First-principles data

At the HSE06 hybrid DFT level, an Au interstitial in baddeleyite-type HfO2 (charge +2, spin 1/2, about Ci symmetry, nucleus: Hf with 7 O at 2.02 to 2.32 Å, 3.32 Å from the atom with the most spin, mean of 2 alike) (remark: hardly checked against measurements for such a metal; this charge is never the stable one; the isotropic part lacks core polarization) shows a Hf-177 isotropic HFCC of -3.38 MHz and an axial part (A∥ − A_iso)/2 of the ¹⁷⁷Hf hyperfine tensor of -0.11 MHz. At the DD-PBE0 on HSE06 geometries level, a vacancy of O next to a vacancy of Si in HfSiO4 [I41/amd] (charge -1, spin 1/2, about C1 symmetry, nucleus: Hf with 8 O at 1.99 to 2.41 Å, 2.13 Å from the atom with the most spin) (remark: this charge is never the stable one; the isotropic part lacks core polarization) shows a Hf-177 isotropic HFCC of 0.07 MHz and an axial part (A∥ − A_iso)/2 of the ¹⁷⁷Hf hyperfine tensor of 1.48 MHz. At the PBEsol on HSE06 geometries level, an oxygen–zirconium divacancy in monoclinic ZrHfO4 [Pc] (polar orthorhombic phase, Hf and Zr in alternate (001) planes, charge -3, spin 1/2, on the O site with 1 Hf and 2 Zr at a mean 2.11 Å, about C1 symmetry, nucleus: Hf with 7 O at 2.03 to 2.28 Å, 3.5 Å from the atom with the most spin) (remark: the isotropic part lacks core polarization) shows a Hf-177 isotropic HFCC of 27.0 MHz and an axial part (A∥ − A_iso)/2 of the ¹⁷⁷Hf hyperfine tensor of 0.74 MHz. According to DD-PBE0 on HSE06 geometries, a Hf dopant on an In site paired with the In vacancy in monoclinic ZnGaInO4 [P2/m] (Ga and Zn ordered in rows, charge -1, spin 1/2, on the In site with 6 O at a mean 2.19 Å and the In site with 6 O at a mean 2.19 Å, about C1 symmetry, nucleus: Hf with 6 O at 1.96 to 2.25 Å, part of the defect, 5.24 Å from the atom with the most spin) (remark: the isotropic part lacks core polarization) has a Hf-177 isotropic HFCC of -0.10 MHz and an axial part (A∥ − A_iso)/2 of the ¹⁷⁷Hf hyperfine tensor of 0.03 MHz.